DFT results

According to r2SCAN+rVV10, AgBO$_{2}$ in #122 has a mass density of 6.84 g/cm³, an E$_{compound}$ − E$_{competing}$ phases of 109 meV/atom and an atomisation energy per atom of 5.39 eV atom⁻¹.

At the DFT (PBE) level, perovskite CaO$_{3}$Tc shows a mass density of 5.25 g/cm³, an E$_{compound}$ − E$_{competing}$ phases of -22 meV/atom and an atomisation energy per atom of 5.76 eV atom⁻¹.

At the DFT (r2SCAN) level, Ca2Ni3Cu in R-3m shows a calculated E$_{g}$ of 0.0 eV.

According to r2SCAN+rVV10, Fe2VF6 in P42/mnm has a mass density of 4.26 g/cm³, an E$_{compound}$ − E$_{competing}$ phases of 52 meV/atom and an atomisation energy per atom of 4.84 eV atom⁻¹.

At the r2SCAN+rVV10 level, GaKTe$_{2}$ in #140 shows a mean sound velocity (Debye average) of 1.97 km/s, a maximum speed of sound in any direction of 3.76 km/s, a speed of the slowest acoustic mode in its slowest direction of 1.56 km/s, a polycrystalline acoustic impedance of 14.6 MRayl and a Cahill–Watson–Pohl κ$_{L}$,min at room temperature of 0.36 W/m·K.

At the r2SCAN+D4 level, Bi$_{3}$Br$_{7}$S in #156 shows a magnetization M of 0.0 μ_B/atom.

According to DFT (PBE), Cs$_{2}$LaO$_{6}$Re in #225 has a formation energy from the elements of -2.2 eV atom⁻¹.

According to r2SCAN+U fit to orders, CaMn$_{4}$O$_{8}$ in #2 (transition: Néel) has a Weiss constant from a fit to ordered spin states of 16 K.